DFT results

At the r2SCAN+rVV10 level, CrRh4 (I4/m) shows a magnetic moment of 0.34 Bohr magnetons per atom.